Calculated properties

- Ba2SnO4 in Pbam: PBEsol shear sound speed (polycrystalline) 2.383 km s⁻¹, Debye temperature Θ_D from the average sound velocity 312.2 K
- MoPt2Ag in P4/mmm: optB88-vdW electronic density of states near the Fermi level (within about 0.2 eV) 0.561 states/eV per atom, average v_F 5.501 10⁵ m/s
- K5PS in P4/mmm: PBEsol mean atomic volume 31.5 Å3/atom
- Mg2ZnO3 in P-6m2: M11 calculated E_gap 9.55 eV
- Ti2NSb in R3m: MACE-MPA-0 (machine-learned potential) mean atomic volume 14.3 Å3/atom
- MgHg2S3 in Cc, +1.2% uniaxial strain along [010]: r2SCAN lowest zone-centre optic mode frequency (negative when imaginary) 22.25 1/cm
- Ti3NbAl4 in C2/m: PBEsol K_0 130 GPa
- SnGe2C in R3m: PET-OMat-S (machine-learned potential) enthalpy of formation 0.46 eV atom⁻¹
- HfTeH2 in R3m: r2SCAN (remark: without LO-TO splitting) top zone-centre optical mode 1270 1/cm
- SrAgSi in P63/mmc: PBEsol electron-phonon resistivity at 300 K 34.6 μΩ·cm
- Li4SrAs2 in R-3m: r2SCAN+SOC electron band mass 0.41 m₀
- IrSbTe in P213: ωB97X calculated E_gap 5.32 eV
- AgHg2GaSe4 in I-42m: PBEsol mean atomic volume 26.5 Å3/atom
- MnCo5P in P4/mmm: PBEsol net magnetic moment μ 0.29 μB per atom
- alpha-Pt2Si, [110]–[001] shear strain: +5.4%: r2SCAN+SOC electronic density of states near the Fermi level (within about 0.2 eV) 0.255 states/eV per atom, average v_F 9.632 10⁵ m/s, strain energy 8.849 meV/atom, σ_shear 3.497 GPa
- In5NP2As2 in R3m, -2.4% biaxial strain in the (0001) plane: HSE06 strain energy 12.43 meV/atom, mean in-plane stress σ_∥ (positive = tensile) -3.436 GPa
- SrZrN2 in R-3m: RPA@r2SCAN enthalpy of formation -1.47 eV atom⁻¹
- ordered AlP0.4As0.2Sb0.4 in R3m: r2SCAN mean atomic volume 24.4 Å3/atom
- NaHS in Cmcm: HSE06 calculated E_gap 4.21 eV
- Na2AcYTe2S2 in P2/m: HSE06 (remark: doubtful) electron band mass 0.45 m₀
- TaNiSi in C2/m: SevenNet-0 (machine-learned potential) K_0 202 GPa
- SrB2C2 in I4/mcm: PET-MAD-S 1.6 (machine-learned potential) mean atomic volume 11.8 Å3/atom
- La4PdAg3 in P4/mmm: HSE06 electronic density of states near the Fermi level (within about 0.2 eV) 0.768 states/eV per atom
- ordered CsPbICl1.5Br0.5 in Amm2: PBEsol mean atomic volume 38.7 Å3/atom
- Ti6HfNb2In3 in Cmmm, -1.2% biaxial strain in the (001) plane: r2SCAN (remark: without LO-TO splitting) top zone-centre optical mode 249 1/cm
- RbSnH2 in C2, at the lattice parameters of RbGeH2: PBEsol ε(0) 5.9
- ordered Zn0.25Cd0.75P2 in P1: PBEsol ε(0) 11.5
- ordered In0.75Ga0.25P0.75As0.25 in Amm2: evGW0@r2SCAN calculated E_gap 1.30 eV
- GaAl2P3 in C2221: GW (G0W0 from PBE) calculated minimum direct energy gap 2.121 eV
- ordered Mg0.2Zn0.8Te0.4Se0.6 in Cm: PBEsol lowest zone-centre optic mode frequency (negative when imaginary) 42.44 1/cm
- ScInGaAl in Pmmm: PBEsol K_0 79 GPa
- ordered Hf0.5Zr0.25Ti0.25SSe in C2/m: LDA mean atomic volume 21.3 Å3/atom